Computed values

Calculations on Mo$_{2}$Cr$_{3}$C$_{2}$ (C2/m) with r2SCAN+rVV10 yield a N(E) within ~0.4 eV of E$_{F}$ of 0.660 states/eV per atom.
With DFT-PBEsol, we obtain for a neutral Cd vacancy (site 2 of 2) in MgCd2Zn3Se6 (P3m1) (36-atom cell, from the pure elements) an E$_{f}$ of 3.03 eV.
Calculations on a Ca dopant on a Mg site (next to 5 Mg, 8 Rh and 1 Sc) in Mg$_{4}$ScRh$_{5}$ (P4/mmm) (1 out of 16) with DFT-r2SCAN yield a cell parameter a of 3.143 Å, a unit cell dimension c of 15.54 Å, a ⟨d⟩ from the doped site to its 14 NNs of 2.955 Å and a volumetric strain based on volume per atom of 1.530 %.
Calculations on a (10-10) film of YAgSn (about 8 Å thick, with Zn for the outermost Ag) with SOGGA yield a N(E) within ~0.2 eV of E$_{F}$ of 0.687 states/eV per atom.
Calculations on Ir2InGa (P4/mmm) with r2SCAN+SOC yield a N(E) within ~0.4 eV of E$_{F}$ of 0.316 states/eV per atom.
Calculations on the neutral Sr self-interstitial in NaSrCuF$_{6}$ (P312) (pure-element reservoirs, 27-atom supercell) with r2SCAN+rVV10 yield an E$_{f}$ of -8.25 eV.
Calculations on Nb$_{2}$W$_{5}$ (R$\bar{3}$m) with DFT-HSE06 yield a N(E) within ~0.2 eV of E$_{F}$ of 0.337 states/eV per atom.
Calculations on a neutral C monovacancy in NbMo$_{3}$C$_{2}$N$_{2}$ (P$\bar{6}$m2) (pure-element reservoirs, 32-atom supercell) with MACE-MPA-0 (machine-learned potential) yield an E$_{f}$ of 0.57 eV.